Computed values

Q: What does PET-MAD-S 1.6 (machine-learned potential) give for the (100) surface of VTiGe2 [Immm] (5.3 Å film)?
A: The surface energy γ is 1.7 J/m^2.

Task: estimate the PW91 result for a neutral Li-on-Nb antisite defect (Li_Nb) in Li2TaNbO6 [R3] (periodic cell with 40 atoms).
Answer: computed widest gap in the density of states around EF 2.526 eV and computed electronic gap between occupied and empty levels 0.000 eV

Task: estimate the DFT (r2SCAN) result for Hf2Si [I4/mcm].
Answer: average DOS within approximately ±0.2 eV of the Fermi level 0.347 states/eV per atom

Task: estimate the DFT-PBEsol result for In2NP [P3m1].
Answer: volume 20 A^3/atom

Task: estimate the DFT-PBE result for a (101) slab of Bi2O2Se [I4/mmm] (t_film = 11.1 Å).
Answer: ionization energy 4.5 eV
In experiments on Bi2O2Se (I4/mmm), the ionisation energy is 5.1 eV (n-type, valence band level).

Q: What does PBE+D3(BJ) give for InGaSeTe [P3m1]?
A: The volume is 30 A^3/atom.

Task: estimate the DFT-PBEsol result for a Bi dopant on a Ge site (Bi_Ge) in PtPdGeSi [P21/m] (substituted fraction x = 1/8).
Answer: substitution energy E_sub 1.5 eV

Q: What does DFT-PBEsol give for a (11-20) slab of WC-type NbN [P-6m2] (t_film = 8.9 Å)?
A: The E_vac − EF is 4.2 eV.
In the lab, NbN (phase not stated) shows a work function of 3.92 eV.